HSE06 hybrid DFT gives the Re_Ti defect in rutile (TiO2) (N↑ − N↓ equivalent to 0 μB at q = +3 and 1 μB at q = +2) (remark: depends on the cell's size; the host also self-traps holes; such energies were too low in their lab check) a vertical photoluminescence energy for hole capture at charge +2 of 0.89 eV and an E_opt (vertical), hole photoionization to the valence band from charge +3 of 2.87 eV. HSE06+D3(BJ)//r²SCAN+rVV10 predicts that a 2-atom Ru cluster on bare Ge(100), with buckled dimers (p(2×2)) (lowest form found, including any reaction with the surface) (remark: the same calculation in r2SCAN+rVV10 missed its lab check; an atom lies within the surface; the lowest form lies wholly beneath the top layer; it reacts with the surface, and a lower structure may well be missing) has an average adatom–adatom binding energy per atom of the cluster, isolated-adatom reference (positive = attractive) of -0.52 eV and a cohesive energy per atom of the adsorbed cluster, including its bonding to the surface, vs. free atoms (positive = bound) of 5.04 eV. PW6B95-D3(BJ)//ωB97X-D3(BJ) gives the gas-phase reaction (CH3C5H4)Rh(C6H8) + CH3OH → Rh(CH3O)(C6H8) + CH3C5H5 (MeCpH: 1-methylcyclopentadiene, chd: 1,3-cyclohexadiene) (remark: the same calculation in ωB97M-V missed its lab check on activation energies; the saddle lies below the separated products) a ΔH‡ (298 K, singlet path, vs. separated reactants) of 138.1 kJ/mol. HSE06 on r²SCAN geometries predicts that a Zn atom (bonded to 5 O; 3.86 Å from the defect) at an O vacancy (charge +2; the missing O was bonded to 1 In and 2 Ga; nearest metals Ga at 1.7 Å, In at 2.4 Å, Ga at 2.9 Å, Ga at 3.0 Å and In at 3.4 Å) in amorphous In-Ga-Zn oxide (In:Ga:Zn = 3:2:1) (remark: such values missed their lab check; a learned potential made the glass; includes a lasting rearrangement of the glass) has a ⁶⁷Zn quadrupole coupling constant (C_Q) of 20.7 MHz. HSE06 on r²SCAN+rVV10 geometries gives zinc blende AlN with Sr on 8.33% of the cation sites and Si on 8.33% of the cation sites (stress-free, one quasi-random Al40Sr4Si4N48 cell) (remark: this method missed its lab check) a calculated bandgap (counting any defect levels) of 3.33 eV. LAK on r²SCAN geometries gives the 102 O atoms in amorphous In-Zn oxide (In:Zn = 5:1) (defect-free, quenched sample 6) (remark: such values missed their lab check; a learned potential made the glass) an average absolute nuclear quadrupole coupling constant C_Q of ¹⁷O across all sites of 2.65 MHz, a mean abs(C_Q) of ¹⁷O (28 sites, O–metal CN = 3) of 3.73 MHz and a mean abs(C_Q) of ¹⁷O (74 sites, O–metal CN = 4) of 2.24 MHz. r²SCAN+rVV10//rev-vdW-DF2 gives AlH(CH3)2* → AlH(CH3)* + CH3* on the (110) face of NiAl, Al/Ni-terminated, with 2.4 Cp nm⁻² preadsorbed (supercell area of 1.64 nm²) (remark: this method puts whole depositions too far uphill; the layer rearranges into a higher form than its reference, and a lower one may exist; the search may have missed a lower arrangement of the layer) a reaction energy with each species adsorbed separately of 0.26 eV. harmonic transition-state theory on RPBE//rev-vdW-DF2 gives the elementary step Ir(CH2CHCH2)3* → Ir(CH2CHCH2)2(CH2CCH2)* + H* on CH3C-covered Ir(111) with 5.0 preadsorbed CH3C per nm² (supercell area of 1.61 nm²) (remark: the barrier may be too low, as DFT didn't follow the whole path; any barrier to entering the layer is left out) a log10 of the reactive sticking probability at 300 °C, assuming no blocking by the layer of -22.0. r2SCAN meta-GGA gives an extra Fe atom in amorphous Si3N4 (charge 0, mean over cells) (remark: a learned potential made the glass; the guest binds to a flaw of the glass in some cells; charge or spin leaves the guest in some cells; an electronic state is unsure) a q_Bader(Fe) at the starting point of migration of 0.80 e, a M_tot at the migration IS of 3.5 Bohr magnetons, a NN distance of Fe (initial state, IS, of the migration path) of 2.00 Å and a network deformation energy of the glass in the initial configuration of the diffusion hop of 2.70 eV. HSE06 ΔSCF on r²SCAN geometries predicts that an O atom (neighbours Ga at 1.88 Å (which has 5 O), In at 2.03 Å (4 O), In at 2.28 Å (6 O), In at 2.31 Å (6 O); 3.87 Å from the defect) at an O vacancy (charge +2; the missing O was bonded to 2 In and 1 Ga; nearest metals Ga at 2.0 Å, In at 2.0 Å, In at 2.5 Å, In at 3.4 Å and In at 3.4 Å) in amorphous In-Ga-O with In:Ga = 2:1 (remark: not checked against measurements; a learned potential made the glass; without the cell's charged background, about 0.2 eV higher per unit of positive charge) has an O 1s binding energy relative to the average for oxygen in the defect-free film of 0.58 eV. RPBE//rev-vdW-DF2 gives cyclo[CH2CH2CH2CH2CH2]* ⟶ cyclo[CH2CH2CH2CH2CH]* + H* on Ni2Al3(10-11) with Al termination a TS energy vs. gas-phase reactant of 1.28 eV. ωB97M-V/SMD//B3LYP-D4 predicts that the oxidation of the Si-Ge bond of Si(OH)3-GeH3, a molecular model of SiGe, by CH₃C(O)OOH with HF in aqueous solution (nonconcerted oxidation, 3 additional explicit H₂O, 1 M preformed etchant complex) (remark: this method missed its lab check) has an E_elec(RC) rel. to isolated reactants of -49.0 kJ/mol, a ΔEel(separated reactants → TS1, Si–O formation + H transfer) of 3.1 kJ/mol, an electronic energy of INT (adduct) relative to infinitely separated reactants of -4.9 kJ/mol, an electronic energy of the second transition state relative to the separated reactants, Ge-O forms, Si-Ge breaks and O-O breaks of 20.7 kJ/mol and an electronic energy of the product complex relative to the isolated reactants of -549.1 kJ/mol. harmonic transition-state theory on RPBE//rev-vdW-DF2 predicts that the reaction SiHCl3* → SiCl3* + H* on Ni/Si-terminated NiSi(111) precovered with 6.9 Cl per nm² (1.16 nm² cell) (remark: the barrier may be too high, as the path starts above the reactants' lowest state; the layer rearranges into a higher form than its reference, and a lower one may exist; may be too fast, as any rise to the separated fragments isn't counted) has a log10 of the reactive sticking probability at 300 °C, assuming no blocking by the layer of -23.3. ωB97M-V/SMD//B3LYP-D4 gives the aqueous cleavage of the Ge-Si bond of Ge(OH)-Si at a corner of a ten-atom cage cut from silicon and capped with H, as on a (111) face, with Si elsewhere (a cluster model of SiGe) by OH⁻ (3 further explicit waters, etchant at 1 mol/L, associative path) (remark: this method missed its lab check; no saddle was found, so a constrained structure stands in for it) a Gibbs energy at 25 °C of the second transition state, where the germanium–silicon bond breaks, referenced to infinitely separated reactants of 71.7 kJ/mol. HSE06 hybrid DFT gives near-interface N vacancy in Al2O3/Al0.25Ga0.75N(0001) (Al0.25Ga0.75N (000-1) N-face against Al2O3, interface 2, 0.9 Å into Al0.25Ga0.75N, site bonded to 1 Al + 3 Ga) (remark: one site in one model; the defect moves or rebonds away from this site) an integrated spin density in charge state +3 of 0.00 Bohr magnetons and a nearest Ga–Ga spacing across the vacancy for q = +3 of 3.19 Å. LAK on r²SCAN geometries gives Mg-substituted GaP (F-43m, 3.12% Mg occupancy on the Ga site, 7.7×10²⁰ cm⁻³) (neutral dopants arranged periodically, fixed undoped r2SCAN cell, without spin-orbit interaction) (remark: not checked against measurements) a VBM position above EF of 0.191 eV and a conduction band edge energy measured from the Fermi level of 2.426 eV.